DFT results

Formula, Case, Method, Remark, (0/-1) charge transition level above the a-Si3N4 VBM [eV]
interstitial O near the interface of SiO2 on Si3N4, "5.8 Å into the amorphous SiO2 from interface 1, bonded to 1 O + 1 Si at charge 0, bonded to 2 Si at charge -2", r²SCAN, one site in one model; a metastable level in HSE06; its depth differs with its charge; the same calculation in HSE06 missed its lab check, 0.44